Simulation summary

HSE06-D3//r2SCAN+rVV10 run on MoF6 on Ge(100)(2×1) with a single OH and a single H on each dimer, the OH groups aligned on one side of the row, coverage 0.78 per nm², intact (remark: not checked against measurements; the gap nearly closes, so it's sensitive to the cell and method) finished: adsorption energy (negative if bound) = -0.75 eV
HSE06 on r2SCAN geometries run on amorphous 1:1:2 indium-gallium-zinc oxide, Zn atom (bonded to 4 O; 2.52 Å from the defect) at an O vacancy holding two H (charge +2; as one H on metal and a hydroxyl; the missing O was bonded to 1 In, 1 Ga and 2 Zn; nearest metals Zn at 2.0 Å, Zn at 2.0 Å, In at 2.2 Å, Ga at 2.4 Å and Zn at 3.4 Å) (remark: such values missed their lab check; a learned potential made the glass) finished: quadrupole coupling C_Q of ⁶⁷Zn = 18.0 MHz